Calculated properties

- perovskite-type CaTiO3 with 1 Ti atom and 2 O atoms removed from a cell of 8 formula units, lowest arrangement found, stress-free: HSE06 on r2SCAN+rVV10 geometries (remark: not checked against measurements) energy relative to 0.875 perovskite CaTiO3 + 0.125 rock-salt CaO 387.3 meV per formula unit
- Ag (silver) in Fm-3m, free-standing [100] NW (diameter 0.57 nm), 6 atoms per repeat: r2SCAN share of the bulk's bonds lost in the ideal cut (bonds of up to 3.48 Å) 50 %, share of undercoordinated atoms in the ideal cut 100 %